1. CoNiB [Fdd2], Al substituting for Co, 1 in 8: DFT (PBEsol) DOS within ~0.4 eV of E$_F$ 0.701 states/eV per atom
2. Sc2Se [P-3m1]: hybrid DFT (HSE06) DOS within ~0.4 eV of E$_F$ 0.859 states/eV per atom
3. TiTa2Nb5C4 [P3m1], Mn substituting for Ti, 1 in 4: DFT (r2SCAN) DOS within ~0.4 eV of E$_F$ 0.431 states/eV per atom, near-E$_F$ spin polarization 0.31 %, M$_{tot}$ per cell 1.606 Bohr magnetons, largest local magnetic moment (spin contribution) 3.063 Bohr magnetons
4. monoclinic FeCo$_6$Ga$_3$ [P2$_1$/m]: DFT (PBEsol) DOS within ~0.4 eV of E$_F$ 0.851 states/eV per atom, near-E$_F$ spin polarization -41.56 %, VRH shear modulus G 76.76 GPa, Young's modulus (Voigt–Reuss–Hill average) 204.4 GPa, largest local magnetic moment (spin contribution) 2.762 Bohr magnetons, Voigt-Reuss-Hill Poisson ratio ν$_{VRH}$ 0.332
5. tetragonal HfMoGa$_6$ [P4/mmm]: r2SCAN+D3(BJ) DOS within ~0.4 eV of E$_F$ 0.365 states/eV per atom
6. Sc3UCo6Ge2 [P3m1]: WC DOS within ~0.4 eV of E$_F$ 1.095 states/eV per atom
7. monoclinic Ca$_3$Au$_4$Ge$_2$ [C2/m], neutral Au-site vacancy ($\mathrm{V_{Au}}$) (9-fold site), periodic cell with 36 atoms: r2SCAN+SOC DOS within ~0.4 eV of E$_F$ 0.420 states/eV per atom
8. tetragonal La$_2$Pt$_4$Al$_3$Sn [P$\bar{4}$m2]: LAK DOS within ~0.4 eV of E$_F$ 0.519 states/eV per atom
9. rhombohedral Ti$_4$CrCN$_4$ [R3m], Pb on the Ti site ($\mathrm{Pb_{Ti}}$) (site 2 of 4), 1 of 16 replaced: r2SCAN+rVV10 DOS within ~0.4 eV of E$_F$ 0.347 states/eV per atom, near-E$_F$ spin polarization -4.57 %, M$_{tot}$ per cell 9.998 Bohr magnetons, largest local magnetic moment (spin contribution) 2.438 Bohr magnetons
10. rhombohedral B$_{13}$C$_2$, In on the B site ($\mathrm{In_{B}}$) (next to 2 C), 1 of 26 replaced: BEEF-vdW DOS within ~0.4 eV of E$_F$ 0.119 states/eV per atom
11. tetragonal SrLaRh$_5$As$_2$ [P4/mmm]: vdW-DF-cx DOS within ~0.4 eV of E$_F$ 0.513 states/eV per atom
12. Ti6ZnBi [P-6m2], Ag substituting for Bi, 1 in 6: DFT (r2SCAN) (remark: doubtful: the average over energy may be far from the value at the Fermi level itself, and can even change the other way) DOS within ~0.4 eV of E$_F$ 1.084 states/eV per atom
13. rhombohedral Sc$_2$Ru$_3$Ni [R$\bar{3}$m], neutral antisite Ni on the Ru sublattice ($\mathrm{Ni_{Ru}}$), periodic cell with 24 atoms: hybrid DFT (HSE06) DOS within ~0.4 eV of E$_F$ 0.507 states/eV per atom
14. monoclinic Sc$_4$CNSe$_2$ [P2/m], Ta on the Sc site ($\mathrm{Ta_{Sc}}$) (next to 2 C and 1 N), 1 of 16 replaced: DFT (r2SCAN) DOS within ~0.4 eV of E$_F$ 0.295 states/eV per atom
15. tetragonal NbPt$_6$In [P4/mmm], Ta on the Nb site ($\mathrm{Ta_{Nb}}$), 1 of 4 replaced: DFT (r2SCAN) DOS within ~0.4 eV of E$_F$ 0.326 states/eV per atom
16. Mg5Au6Ga [C2/m], neutral Ga-on-Mg antisite (next to 8 Au), 24-atom cell: DFT (PBEsol) (remark: doubtful) DOS within ~0.4 eV of E$_F$ 0.328 states/eV per atom